Simulation summary

With DFT-PBEsol, we obtain for TiSiGe in C2/m (+2.4% biaxial strain in the (001) plane) a longest distance from Ti to its first shell of neighbours of 2.991 Å and a strain normal to the (001) plane of -1.335 %.
With DFT-PBEsol, we obtain for ordered NiGe0.25Si0.75 in No. 146 ((0001)-plane biaxial strain: +1%, cell clamped out of plane) a density of states within about 0.2 eV of the Fermi level of 0.347 states/eV per atom, an energy relative to the unstrained cell of 2.786 meV/atom and a mean in-plane stress, positive in tension of 3.942 GPa.
Calculations on ordered Pd2Ge0.5Si0.5 in No. 12 with MACE-MPA-0 (machine-learned potential) (remark: doubtful) yield a lowest optical phonon at the zone centre (negative if imaginary) of 85.96 cm⁻¹.
With DFT (LDA), we obtain for CrS2 in P-3m1 (+2.4% uniaxial strain along [1-100]) a density of states within about 0.2 eV of the Fermi level of 0.726 states/eV per atom, a mean Fermi velocity of 2.450 10⁵ m/s, a spin polarisation near the Fermi level of 85.93 % and a largest spin moment on one atom of 2.136 μB.